First-principles data

When a (11-20)-oriented surface of InAlCO (space group P3m1) (5.1 Å thick film) is calculated with MACE-MPA-0 (machine-learned potential), the surface energy γ is 1.0 J/m^2.